Computed values

Ti(CH3)(NH2)Cl3(a) → Ti(CH3)(NH)Cl3(a) + H(a) on TiN(100)-N/Ti was studied in RPBE//rev-vdW-DF2 (remark: this method puts whole depositions too far uphill), where its reaction energy at infinite separation of the adsorbed species equals 0.84 eV.
Within ωB97X-D3(BJ), gaseous SnCl4⁺ (doublet, cation of: tin tetrachloride) is found to have a min. Sn-Cl distance (centre to ligand) of 2.223 Å, a maximum centre-to-ligand Sn–Cl distance of 2.360 Å, a smallest Cl–Sn–Cl valence angle of 69 degrees and a ∠(Cl–Sn–Cl)_max of 122 degrees.
Within ωB97M-V//ωB97X-D3(BJ), gaseous TaF4Cl (name: chlorotetrafluorotantalum) is found to have a Ta 5d character of the excess-electron orbital in the relaxed anion of 69 %, a F 2p character of the excess-electron orbital in the relaxed anion of 14 %, a Cl 3p character of the excess-electron orbital in the relaxed anion of 8 %, a weight of the relaxed anion's excess-electron orbital outside the span of the occupied free-atom shells of 10 % and an rms radius of the added electron's orbital at the anion equilibrium geometry of 1.5 Å.
Within DFT-PBEsol, the band of the symmetric B-Cl stretch of Cl bonded to B (mixed with the motion of the slab's own bonds; Si-B stretch of B bonded to two Cl and Si; one mode per cell) at the reacting site after the step BCl3(g) → BCl2* + Cl* (at the two atoms of one dimer (bare Si and bare Si)) on otherwise H-passivated Si(001)-(2×1) surface (2.4 nm² cell) (remark: not checked against measurements; the product may have lower forms) is found to have an out-of-plane IR intensity per cell of 1.1 km/mol.
Cl substituting for Si at the coincidence interface of B20 CoSi(001) with Ti(0001) (one solute atom per 1.15 nm², matched at 6:15 surface cells, rotated by 0°, Ti strained by 3.4% and -0.5%) was studied in RPBE (remark: not checked against measurements; an idealized interface, with no sites tried inside the Ti; the partner has distorted; a lower structure may exist; a lower, rearranged form isn't counted; the interface was relaxed in a higher electronic state; the solute relaxes over 1 Å off that site), where its segregation energy at the most stable site, relative to a substitutional site in bulk CoSi (negative = favorable segregation) equals -3.25 eV.
Within a collision-limit estimate on ωB97M-V//PBE0-D3(BJ), the gas-phase reaction NiCl2(tmeda) → NiCl2 + tmeda (tmeda: tetramethylethylenediamine) (remark: not checked against measurements; unsure, as CCSD(T) disagrees) is found to have a log10(k∞,max/s⁻¹) at 200 °C of -6.5, a log10(k∞,max/s⁻¹) at 300 °C of -2.2 and a log10(k∞,max/s⁻¹) at 400 °C of 0.9.
a shorted capacitor of tetragonal (P4mm) PbTiO3 (001) between Pt(001) electrodes (17 cation planes thick, ending in PbO, at -1% biaxial strain, fcc Pt strained to fit the film, abrupt single-domain model) was studied in TASK on r2SCAN+rVV10 geometries (remark: the same calculation in HSE06 missed its lab check), where its n-type Schottky barrier with polarisation pointing away from the interface equals 1.71 eV, its n-type SBH (polarization into the interface) equals 1.15 eV, its Φp (P pointing away from the interface) equals 0.86 eV and its depth of the valence-band maximum below the electrode Fermi level (P toward the interface) equals 1.41 eV.
Al on Si's site next to C on Si's site in α-quartz SiO2 in P3221 (charge +1, spin 1, about C1 symmetry, nucleus: C with 3 O at 1.25 to 1.29 Å, part of the defect, 2.52 Å from the atom with the most spin) was studied in DFT-HSE06, where its ¹³C isotropic hyperfine parameter a_iso equals -0.17 MHz, its ¹³C anisotropic hyperfine parameter b (A∥ = a + 2b) equals 0.45 MHz and its Voronoi spin population of the atom equals -0.002 electrons.
a Si vacancy near the interface of SiO2 on Si(110) (2.9 Å into the Si from interface 1, at a site bonded to 4 Si, Fermi level at the VBM of Si, against Si) was studied in DFT-HSE06 (remark: one site in one model; not checked against measurements), where its ΔHf (q = 0) equals 3.77 eV and its ΔHf (q = -1) equals 4.45 eV.
An ordered monolayer of the carboxylic acid C12H24O3 (R-COOH → RCOO* + H*, R = 11-hydroxyundecyl, H* on a surface anion) on clean alpha-Al2O3 (0001) (2.56 molecules per nm², 1 per cell) was studied in rev-vdW-DF2 (remark: this kind of calculation missed its lab check; such changes were mostly too negative), where its coating-induced work function change Δφ from the vacuum level shift under flat-band conditions equals -1.84 eV.
An O atom (bonded to 4 Zn; 3.03 Å from the defect) at interstitial H (charge -1; as H on metal; nearest metals Zn at 1.7 Å, Zn at 1.7 Å, In at 2.8 Å, Ga at 3.0 Å and Zn at 3.4 Å) in amorphous indium gallium zinc oxide with an atomic ratio of In:Ga:Zn = 1:1:4 was studied in LAK on r2SCAN geometries (remark: such values missed their lab check; a learned potential made the glass; usually not the lowest form at this charge), where its nuclear quadrupole coupling constant C_Q of ¹⁷O equals 3.55 MHz.
Within RPBE ΔSCF on r2SCAN+rVV10 geometries, an N atom (bonded to H, N and C) of intact adsorbed benzotriazole on (110) surface of molybdenum with a 2×1 superstructure of oxygen in threefold hollows at half-monolayer coverage (coverage 0.89 per nm²) (remark: not checked against measurements) is found to have a core-level N 1s binding-energy shift (relative to N bonded to H, C and N in gaseous benzotriazole, after adding the adsorbate-free surface's work function) of -1.41 eV.